Calculated properties

With DFT (r2SCAN), we obtain for an O atom (neighbours Ga at 1.82 Å (which has 4 O), In at 2.13 Å (3 O), In at 2.20 Å (6 O); 2.95 Å from the defect) at an O vacancy holding one H (charge -1; as H on metal; the missing O was bonded to 2 In and 1 Zn; nearest metals Zn at 1.7 Å, In at 1.7 Å, In at 2.3 Å, Zn at 3.2 Å and In at 3.3 Å) in low-density non-crystalline InGaZnO4 (mass density 5.53 g/cm³) (remark: such values missed their lab check; a learned potential made the glass; metals trap two of the electrons, and in HSE06 such forms are almost never as stable as charge +1) a NQCC C_Q for ¹⁷O of 5.60 MHz and a quadrupole asymmetry parameter η of 0.33.
Calculations on the etch step (*CH2)2(*O)SiF + HCl(g) → (*CH2)2SiClF + *OH (HCl breaking the Si-O back bond; CH2 in place of two of the site's O neighbours) on α-cristobalite SiO2(101) with 4.9 single silanols per nm² (1.63 nm² cell) with r2SCAN+rVV10 (remark: the saddle covers only a later part of the step; the saddle covers only part of the step) yield a zero-point energy correction to the barrier relative to the adsorbed reactant of 0.08 eV and a ZPE(TS) − ZPE(separated reactants) of 0.14 eV.